Computed values

Zr7C3N4 [C2/m], sulfur substituting for nitrogen (site 1 of 2), 1/12 substitution by GGA-PBEsol → DOS near E_F (about ±0.4 eV) 0.266 states/eV per atom
ordered SrPd2P0.5Sb1.5 [P-4m2], tellurium substituting for phosphorus, 1/4 substitution by r²SCAN+rVV10+SOC → DOS near E_F (about ±0.4 eV) 0.455 states/eV per atom